Calculated properties

| Compound | Space group | Case | Method | Remark | Result |
|---|---|---|---|---|---|
| the reaction CHCC* → CCC* + H* on Si-terminated ZrSi2(021) (axes c < a < b) | - | - | rev-vdW-DF2 | - | carbon-hydrogen distance in the activated complex (bond being broken) 1.51 Å; magnitude of the imaginary frequency at the transition state in the rigid-slab approximation 1214 cm-1; Bader charge on the adsorbate in the transition state (net) -2.27 e; ZPE correction to Ea,fwd -0.14 eV |
| Ta at the Σ7 [0001] symmetric tilt grain boundary with (21-30) boundary plane in hcp Ru | - | substituted for Ru, areal solute concentration 1.64 atoms/nm² | PBEsol + Landauer transport | the same calculation in r2SCAN missed its lab check on pure metals' clean boundaries; may not be converged | change in specific resistance relative to the clean grain boundary 0.060 fΩ m²; specific resistance (resistance × area) 0.640 fΩ m²; mean electron reflection probability 48.3 %; Landauer–Büttiker conductance per unit area 0.7548 ×10¹⁵ S/m² |
| beta-Si3N4 | P6_3/m | Si self-interstitial, spin state with total moment 1 μB for defect charge +1 and 0 μB for defect charge 0 | r2SCAN | the spin is unsure | configuration-coordinate difference ΔQ between the q = +1 and q = 0 equilibrium geometries 3.32 amu^½ Å; maximum atomic displacement between charge states +1 and 0 0.45 Å |
| hexagonal La2O3 | - | complex formed by a substitutional F impurity at the O site and a La vacancy, charge -2, on the O site with 4 La at 2.37 to 2.45 Å, atom: O with 3 La at 2.28 to 2.32 Å, 2.5 Å from the defect | r²SCAN ΔSCF | such values missed their lab check | O 1s BE shift referenced to the same crystallographic site in the pristine host -0.59 eV; O 1s binding energy minus its site-averaged value in the defect-free lattice -0.46 eV; initial-state contribution to the O 1s core-level shift relative to the same site in the perfect crystal -0.56 eV; screening contribution to the O 1s binding-energy shift with respect to the corresponding site in the pristine crystal -0.03 eV |
| gaseous Zr(OH)⁺ | - | triplet, cation of: hydroxozirconium | r²SCAN-D4//ωB97X-D3(BJ) | the singlet is spin-contaminated, so the true gap is probably about twice this | Eel(S = 0) − Eel(S = 1) 0.22 eV |
| ferroelectric TaLiO3 | R3c | substitutional Mg impurity at the Ta site, using elemental reference phases for the atomic chemical potentials | r²SCAN with HSE06 band edges | not checked against measurements | formation energy with the Fermi level at midgap 4.90 eV; preferred defect charge q with the electron chemical potential at mid-gap -3 e |
| extrinsic stacking fault on (1 1 1) with displacement vector 1/6[1 1 -2] on each of two planes in fcc Cu | - | - | r²SCAN + Landauer transport | this method missed its lab check | specific resistance (resistance × area) 0.0333 fΩ m²; mean electron reflection probability 3.59 %; Landauer–Büttiker conductance per unit area 1.077 ×10¹⁵ S/m² |
| GaN (P63mc) with S on 2.78% of the N sites (1.2×10²¹ cm⁻³) | - | periodic array of neutral dopants, at the undoped r2SCAN lattice, no spin-orbit coupling | LAK on r²SCAN geometries | the same calculation in HSE06 missed its lab check | free-carrier optical mass for light polarised along c (rigid-band host, equal electron concentration) 0.427 m0; optical mass tensor component normal to c for undoped host bands rigidly filled to the same electron density 0.478 m0 |
| [Ru(H2O)6]3+ + C5H10NO2S- = [Ru(C5H10NO2S)(H2O)3]2+ + 3 H2O (aqueous) | - | ligand, in any protonation state: L-methioninate | LC-ωPBE-D3(BJ)/SMD//B3LYP-D4 with no outer waters | the same calculation in ωB97M-V/SMD missed its lab check; the method's mean absolute error on like measurements is 8.8 log units | log10 of the stability constant at 25 °C 40.8 |
| clean (001) surface of C54-TiSi2 | - | reaction Ru(tmm)(CO)3 → Ru(CO)3* + tmm* (Ru(tmm)(CO)3 = tricarbonyl(trimethylenemethane)ruthenium) at a full inhibitor layer of butanethiol (bound by BuSH → C4H9S* + H*; 5.1 per nm²), less one molecule per cell,, 1.57 nm² supercell, gas pressure 10 Pa | transition-state theory on r²SCAN+rVV10 | not checked against measurements; from a constrained structure, not a true saddle; the final products' energy is unknown; the slab has a lower form; with estimated vibrations | log₁₀ of the net reaction rate per surface site (s⁻¹) at 150 °C, side reactions ignored -41.7; log₁₀ of the net reaction rate per surface site (s⁻¹) at 250 °C, side reactions ignored -34.2; log₁₀ of the net reaction rate per surface site (s⁻¹) at 350 °C, side reactions ignored -29.0 |
| AlH adsorbed on the Rh (111) facet | - | - | rev-vdW-DF2 | - | closest Al(ads)–Rh(surf) contact 2.47 Å; intramolecular Al–H bond length of the adsorbed species 1.59 Å |
| alpha-quartz SiO2 | P3221 | vacancy of Si, net spin 0 μB at charge 0 and 1 μB at charge -1, in a metastable form at charge 0 | HSE06 | may be a broken-symmetry spin state; one charge is never the lowest (negative U) | charge-state transition level (0/−1) referenced to the VBM 3.33 eV; charge-state transition level (0/−1) under the CBM 4.50 eV |
| InGaZnO4 (R3m) with Lu on 25% of the Ga sites (3.1×10²¹ cm⁻³) | - | crystal with Ga and Zn in separate layers, periodic array of neutral dopants, at the undoped r2SCAN lattice, no spin-orbit coupling | TASK on r²SCAN geometries | not checked against measurements | VBM shift upon doping, with host-core alignment 0.007 eV; valence-band-edge spectral weight after doping 96 %; proportion of the VBM wavefunction residing on Lu 0.6 %; CBM shift upon doping, with host-core alignment 0.197 eV; Bloch character retained by the conduction band edge 94 %; Lu contribution to the conduction band minimum 2.5 % |
| hydroxylated m-HfO2(-111) with 2.3 terminal and 2.3 bridging OH groups per nm² | - | band of the O-H stretch of weakly hydrogen-bonded OH bonded to Hf (the lower in wavenumber of 2 such; one mode per cell) at the reacting site after the step O-H* + HfI4 → O-HfI3* + HI, 1.3 nm² surface cell | r²SCAN+rVV10 | such values missed their lab check in r2SCAN+rVV10; the product may have lower forms; rough for a hydrogen-bonded group | ν_anh (Morse estimate) 3481 cm-1 |
| neutral Te atom interacting with a neutral Xe atom in vacuum | - | lab energies for Xe on stationary Te, classical scattering off the repulsive wall of the lowest electronic state found | scalar-relativistic r²SCAN | not checked against measurements | nuclear stopping cross-section εn at an incident energy of 203 eV 643 eV Å²; nuclear stopping cross-section εn at an incident energy of 609 eV 1200 eV Å²; nuclear stopping cross-section εn at an incident energy of 2029 eV 2210 eV Å²; nuclear stopping cross-section εn at an incident energy of 6087 eV 3500 eV Å² |
| freestanding (111)-oriented cubic Fm-3m ZrO2 thin film with a thickness of 5 cation layers | - | no adsorbates, symmetry imposed | r²SCAN+rVV10 | this method missed its lab check; keeps its phase only while its symmetry is held | Δd_1,2/d_bulk (cation layers counted from the surface, average of both surfaces) -1.7 %; Δd_2,3/d_bulk (cation layers counted from the surface, average of both surfaces) 0.2 % |
| bare TiN(100) vs. a-SiO2, σ(OH) = 4.1 nm⁻² | - | initial uptake of tricarbonyl(trimethylenemethane)ruthenium after the inhibitor acetylacetone (enol) (100 Pa; a layer with a one-molecule gap in each cell wherever it stays), precursor supplied at 10 Pa | transition-state theory on rev-vdW-DF2//r²SCAN+rVV10 (no better than guessing on published processes) | this method missed its lab check on sticking probabilities; first steps on ideal surfaces, not a film's selectivity; one patch of a glass that a learned potential made; the limits are for a further step that takes 1 s or no time; the reference surface relaxed to a lower form; the slab has a lower form; this approach missed its lab check on selectivity; uptake on TiN(100) may be too low | lower bound on log₁₀(r_TiN(100)/r_SiO2) at 250 °C -21.6; lower bound on log₁₀(r_TiN(100)/r_SiO2) at 350 °C -18.3; log10 of the TiN(100)/SiO2 uptake rate ratio, upper limit, at 250 °C -19.2; log10 of the TiN(100)/SiO2 uptake rate ratio, upper limit, at 350 °C -14.2 |
| a-InZnO (In:Zn = 1:5) | - | In atom (neighbours O at 2.07, 2.10, 2.12, 2.13 and 2.15 Å; nearest metal Zn at 3.04 Å), melt-quench model no. 2, without defects | r2SCAN | not checked against measurements; a learned potential made the glass | initial-state In 1s core-level binding energy shift relative to the In average in the defect-free film -0.16 eV |
| amorphous In-Ga-Zn oxide (In:Ga:Zn = 2:2:1) | - | O atom (bonded to 3 In; to 4 In without the defect; 3.46 Å from the defect) at interstitial H (charge -1; as a hydroxyl; nearest metals Ga at 2.6 Å, In at 2.6 Å, Ga at 2.6 Å, In at 2.7 Å and Ga at 3.1 Å) | r2SCAN | such values missed their lab check; a learned potential made the glass; it may ionize in a larger cell; metals trap two of the electrons, and in HSE06 such forms are almost never as stable as charge +1 | ¹⁷O quadrupolar coupling constant C_Q -3.39 MHz; electric field gradient asymmetry parameter 0.82 |
| gas-phase reaction IrCp(CO)2 + H2 → IrH(CO)2 + CpH | - | - | ωB97M-V//PBE0-D3(BJ) | not checked against measurements | ΔH_rxn at 298 K 210.3 kJ/mol; reaction Gibbs free energy at 298 K and 1 bar 190 kJ/mol; reaction Gibbs free energy at 500 K and 1 bar 176 kJ/mol; reaction Gibbs free energy at 700 K and 1 bar 164 kJ/mol |
| amorphous InGaZnO4 | - | In atom (bonded to 6 O; 3.86 Å from the defect) at an O vacancy holding one H (charge -1; as H on metal; the missing O was bonded to 1 In, 1 Ga and 1 Zn; nearest metals Zn at 2.0 Å, In at 2.1 Å, Ga at 2.2 Å, Ga at 2.6 Å and Ga at 2.9 Å) | LAK on r²SCAN geometries | such values missed their lab check, which had only other elements; a learned potential made the glass; it may ionize in a larger cell; metals trap two of the electrons, and in HSE06 such forms are almost never as stable as charge +1 | ¹¹⁵In quadrupole coupling C_Q (eQV_zz/h) 189 MHz |
| neutral F atom interacting with a neutral Te atom in vacuum | - | unrestricted formalism, lowest electronic state obtained | scalar-relativistic r²SCAN | - | total spin squared ⟨S²⟩ at an interatomic distance of 1.8 Å 0.76 |
| gaseous Fe(C4H6)(CO) | - | name: (butadiene)(carbonyl)iron | binary-encounter-Bethe (BEB) theory on Hartree-Fock orbitals with an ωB97M-V threshold | not checked against measurements; Hartree-Fock's electronic state may differ from DFT's; spin-contaminated | maximum total EI cross section 14.5 Å²; electron energy at which the ionization cross section peaks 85 eV |
| gas-phase addition reaction of WOF4 with N2H4 giving W(NH2NH)(OH)F4 | - | - | ωB97M-V//ωB97X-D3(BJ) | not checked against measurements | ΔrH(298 K) -28.2 kJ/mol; reaction free energy ΔG at 100 °C and 1 bar 36.7 kJ/mol; reaction free energy ΔG at 200 °C and 1 bar 54.0 kJ/mol; reaction free energy ΔG at 300 °C and 1 bar 71.0 kJ/mol; reaction free energy ΔG at 400 °C and 1 bar 87.8 kJ/mol |
| neutral Sc atom interacting with a neutral Ta atom in vacuum | - | lowest electronic state obtained, classical binary collision, repulsive part of the potential only, energy in the centre-of-mass frame | scalar-relativistic PBE0 | not checked against measurements | transport cross section at 100 eV 4.10 Å²; transport cross section at 300 eV 2.61 Å²; transport cross section at 1000 eV 1.46 Å²; transport cross section at 3000 eV 0.770 Å² |
| rutile TiO2 | - | substitutional Pb impurity at the Ti site | r2SCAN | this charge state isn't settled | d_min(Pb–O), q = +2 2.10 Å; Pb off-site displacement, q = +2 0.10 Å |
| F_O in amorphous In-Ga-Zn-O (In:Ga:Zn = 4:2:3) | - | site average | HSE06 (relaxed in HSE06) | a learned potential made the glass; not checked against measurements; the sites that gave a value needn't be typical | V_O filling energy per ½F2 (charge +2 vacant, +1 occupied, εF at the CBM, negative if energy is released) -4.37 eV |
| free-standing 2H-MoTe2 monolayer with Os at the Mo site | - | - | HSE06 | - | favored charge state with the Fermi energy at the gap centre 0.00 e; highest stable charge state 1 e; lower limit of the stable charge-state range -1 e |
| one C atom filling a single W vacancy 1.2 Å beneath the Si-terminated (112) facet of tetragonal-phase WSi2 | - | C does not stay on-site when relaxed | r²SCAN+rVV10 on rescaled rev-vdW-DF2 geometries | the same calculation in rev-vdW-DF2 missed its lab check on pure metals; a host atom moved far off its site; metastable, as a structure with a displaced host atom lies lower | substitution energy E_subst with CH4 gas minus 2 H2 as the C source and solid W as the W sink 5.07 eV |
| wurtzite AlN co-doped with Zn (8.33% of cation sites) and Ti (8.33% of cation sites) | - | (0001) film, equibiaxial strain -1%, one SQS realization, cell contents Al40Zn4Ti4N48 | HSE06 on r²SCAN+rVV10 geometries | this method missed its lab check | computed band gap (counting any defect levels) 3.01 eV |
| cyclo[C(CH2CH3)(O)CHCCHCH] adsorbed on Ir(211) | - | - | RPBE//rev-vdW-DF2 | the same calculation in rev-vdW-DF2 missed its lab check | energy of formation from CH4(g), H2O(g) and H2(g) 8.56 eV |
| gas-phase reaction MgCp(OSiMe3) → MgCp + OSiMe3 | - | - | a collision-limit estimate on r²SCAN-D4//PBE0-D3(BJ) | not checked against measurements | log10(k∞,max/s⁻¹) at 200 °C -31.4; log10(k∞,max/s⁻¹) at 300 °C -22.5; log10(k∞,max/s⁻¹) at 400 °C -16.2 |